Formula & System & Method & Remark & Emission width at 0 K (electron capture at charge 0) [eV] \\
\hline
baddeleyite-type hafnia & Fe-on-Hf substitution, μ_tot(q = 0) = 4 μB, μ_tot(q = -1) = 5 μB & HISS & the spin is unsure; such values missed their lab check & 0.62 \\